Computed values

Within HSE, PbBa2Ge2O7 (I4/mmm, No. 139) (at 10 gigapascals) is found to have a calculated band gap of 3.00 eV.